{"compound": "ZrN (B1) for N richness = 0.2", "method": "Our DFT code (PBE, five facets)", "share of {100} facets [%]": 100, "mean work function [eV]": 2.32, "mean surface stress [N/m]": 3.65}
{"compound": "L1_2-ordered Pd3Y with Y richness of 0.32", "method": "Our DFT code (PBE, five facets)", "share of {100} facets [%]": 18.6, "spread of the work function [meV]": 356, "mean surface stress [N/m]": 0.974}
{"compound": "TiRe (B2) at Re richness 0.7", "method": "VASP (PBEsol)", "share of {100} facets [%]": 82.7, "mean work function [eV]": 3.46, "mean surface stress [N/m]": 0.729}
{"compound": "NbC (B1) for C richness = 0.4", "method": "VASP (PBEsol)", "share of {100} facets [%]": 96.6, "mean work function [eV]": 3.81, "spread of the work function [meV]": 131, "mean surface stress [N/m]": 4.50}
{"compound": "ScBe (B2) for Be richness = 0.2", "method": "PBE surface energies in the Wulff construction", "share of {100} facets [%]": 56.4}
{"compound": "TiN (B1) for N richness = 0.4", "method": "VASP (PBEsol)", "share of {100} facets [%]": 100, "mean work function [eV]": 3.11, "spread of the work function [meV]": 0, "mean surface stress [N/m]": 4.50}
{"compound": "YZn (B2) for Zn richness = 0.2", "method": "Our DFT code (PBE, five facets)", "share of {100} facets [%]": 32.1, "mean work function [eV]": 3.13, "mean surface stress [N/m]": 0.853}
{"compound": "AuAl2 (C1) for Al richness = 0.9", "method": "VASP (PBEsol)", "share of {100} facets [%]": 2.76, "spread of the work function [meV]": 198, "mean surface stress [N/m]": 0.222}
{"compound": "ScIr (B2) for Ir richness = 0.2", "method": "Our DFT code (PBE, five facets)", "share of {100} facets [%]": 30.6, "mean work function [eV]": 3.19, "mean surface stress [N/m]": 1.59}
{"compound": "RhMg (B2) for Mg richness = 0.8", "method": "Our DFT code (PBE, five facets)", "share of {100} facets [%]": 100, "mean work function [eV]": 3.05, "mean surface stress [N/m]": -0.0738}
{"compound": "ScCo (B2) at Co richness 0.2", "method": "Our DFT code (PBE, five facets)", "share of {100} facets [%]": 76.4, "mean work function [eV]": 3.30, "mean surface stress [N/m]": 0.268}
{"compound": "VOs (B2) for Os richness = 1", "method": "Our DFT code (PBE, five facets)", "share of {100} facets [%]": 10.3, "mean work function [eV]": 4.38}